## MoO₃/Mo(110)
r2SCAN+rVV10//rev-vdW-DF2 results
remark: the same calculation in rev-vdW-DF2 missed its lab check on binding energies; some starts fell apart, so it may be short-lived
harmonic free energy of adsorption at 10 Pa (200 °C): -5.34 eV
harmonic free energy of adsorption at 10 Pa (300 °C): -5.06 eV
harmonic free energy of adsorption at 10 Pa (400 °C): -4.79 eV